Simulation summary

- supported Zn_4 cluster on W(110) with a half-monolayer (2×1) adlayer of O in 3-fold hollows, lowest-lying isomer found, unreacted with the support: RPBE (remark: the same calculation in r2SCAN+rVV10 missed its lab check; a larger cell may hold a lower, longer shape; a cluster changed between flat and heaped in this method; the flat form isn't level) energy gain per atom on clustering of isolated adatoms (positive if clustering is favourable) 0.14 eV, dissociation energy for loss of one atom as an isolated adatom 0.02 eV, energy per atom relative to the bulk metal 0.24 eV, energy released per atom on forming the adsorbed cluster from free gas-phase atoms (positive if exothermic) 0.50 eV, fragmentation energy into adsorbed clusters of 2 and 2 atoms 0.11 eV
- α-cristobalite SiO2(101) with 4.9 single silanols per nm², band of the bend of OH bonded to Si (the highest in wavenumber of 3 such; one mode per cell) at the reacting site after the step Si-O-H* + HfCl4 → Si-O-HfCl3* + HCl (earlier: SiCl4 binds at O-H and loses Cl as HCl, then H2O replaces the grafted group's Cl with OH, releasing HCl (three times)), 1.6 nm² cell: DFT-PBEsol (remark: such values missed their lab check in r2SCAN+rVV10; the product may have lower forms) band position (harmonic approximation) 1234 cm^-1
- monoclinic HfO2 [P21/c], Ba on Hf's site next to Ta on Hf's site, net spin 0 μB at charge +1 and 1 μB at charge 0: DD-r2SCAN (remark: one charge is never the lowest (negative U); such values missed their lab check) vertical emission energy for recombination of a conduction band electron with the defect in charge state +1 0.66 eV
- (110)-oriented MgF$_2$ surface, ligand transfer F* + In(CH3)3 → CH3* + InF(CH3)2, which hands CH3 to a top Mg atom (originally bonded to 5 F), lateral cell area of 1.58 nm²: HSE06-D3(BJ)//r2SCAN+rVV10 (remark: r2SCAN+rVV10 missed its lab check on barriers; a higher saddle may lie on the way; no saddle was found; the ligand ends on another atom) overall barrier including desorption (largest rise from any state to a later one) 2.85 eV